dicobalt hexacarbonyl tert-butylacetylene adsorbed on bare TiN(111), ending in Ti, adsorbed as the whole molecule, 0.68 per square nanometre by r²SCAN+rVV10 (remark: this method missed its lab check; partly dissociated, with a bond stretched by over 18%; may include a change of the slab's magnetic state; the slab's magnetism is unchecked; the slab's magnetism is probably much exaggerated; at best metastable, as a reacted form is lower in r2SCAN+rVV10) -> adsorbate binding energy Eb (more negative = stronger binding) -13.27 eV
[Ge(C6H5O7)]⁻(aq), distorted trigonal pyramidal, singlet, ligand bound by 1 alcohol O and 2 carboxyl O, protonated at carboxyl O; ligand, in any protonation state: citrate by ωB97M-V/SMD//B3LYP-D4 with no outer waters -> highest occupied molecular orbital (HOMO) energy -9.597 eV, energy of the lowest unoccupied molecular orbital (which may be diffuse) 1.003 eV, continuum-model energy of solvation -228.0 kJ mol⁻¹, electric dipole moment with respect to the center of mass 7.16 D